Task: estimate the PBE result for galena (PbS) (+1.5% biaxial strain in (001), no Poisson relaxation).
Answer: lowest optical phonon frequency at Γ (imaginary shown as negative) -33.88 cm^-1

Task: estimate the PBEsol result for tetragonal AuCs₂AsI₆ (space group P4/mmm).
Answer: theoretical bandgap 0.00 eV